We ran PBE on a (110) slab of LaAu (Pm-3m) (slab thickness = 15.8 Å) and found that its electron work function is 2.10 eV.
When a substitutional Te dopant in a sheet of arsenic (1-in-32 replacement) is calculated with PBE (remark: doubtful), the electron work function is 4.06 eV.
We ran rev-vdW-DF2 on a freestanding sheet of HfSeTe (P3m1) (number of layers: 1) and found that its electron work function is 4.95 eV.
When a (0001) slab of Ti<sub>3</sub>N<sub>2</sub> (R-3c) (slab thickness = 9.5 Å) is calculated with r2SCAN, the electron work function is 4.53 eV.
We ran r2SCAN on a (001) slab of C49 zirconium disilicide (slab thickness = 7.3 Å) and found that its electron work function is 4.34 eV. In the lab, ZrSi2 (Cmcm) shows a work function of 3.95 eV.
When a (100) slab of WIrO<sub>4</sub> (P-42<sub>1</sub>m) (slab thickness = 4.6 Å) is calculated with LDA, the electron work function is 5.65 eV.
We ran r2SCAN on the (110) surface of RuRhAl2 (P4/mmm) (10.5 Å film) and found that its electron work function is 4.76 eV.
When Ga-site Ge in a sheet of ordered In<sub>0.5</sub>Ga<sub>0.5</sub>Te (11.1% Ge-doped) is calculated with PBEsol (remark: doubtful), the electron work function is 4.49 eV.
When a (111) slab of CuAl<sub>3</sub> (Pm-3m) (slab thickness = 4.5 Å) is calculated with LDA, the electron work function is 4.45 eV.
When a (10-11) slab of germanium (P6<sub>3</sub>/mmc) (slab thickness = 9.3 Å) is calculated with PBE, the electron work function is 4.33 eV. In experiments on Ge (Fd-3m), the work function is 4.66 eV.
We ran LDA on a (010) slab of MnP-type platinum silicide (slab thickness = 5.4 Å) and found that its electron work function is 5.05 eV. When PtSi (Pnma) is measured, the work function is 5.4 eV (approximate mid-value of reported values).
When a (010) slab of TaNbCS (Imm2) (slab thickness = 4.7 Å) is calculated with PBEsol, the electron work function is 4.55 eV.
We ran r²SCAN+SOC on the (001) surface of ThPd (Pnma) (8.7 Å film) and found that its electron work function is 3.06 eV.
When a (110) slab of LaBi<sub>2</sub> (Cmce) (slab thickness = 9.2 Å) is calculated with PBEsol, the electron work function is 3.52 eV.
We ran PBE on a (110)-oriented film of HfNiSi (around 10 Å in thickness, indices relative to the ordered structure's axes, outermost Hf exchanged for Sc) and found that its electron work function is 3.69 eV.
We ran r2SCAN on a (100) slab of ThCu<sub>2</sub>Si<sub>2</sub> (P4/nmm) (slab thickness = 6.1 Å) and found that its electron work function is 4.06 eV.